First-principles data

DFT (r2SCAN) gives a dilute V impurity in rock salt HfC a ΔH_sol(V on Hf site) of -0.15 eV, a solution energy of V on the Hf site at saturation of 1.06 eV, a relaxation volume of V on the Hf site of -6.9 Å3 and a binding energy between a vacancy and substitutional vanadium on the hafnium site of 0.48 eV.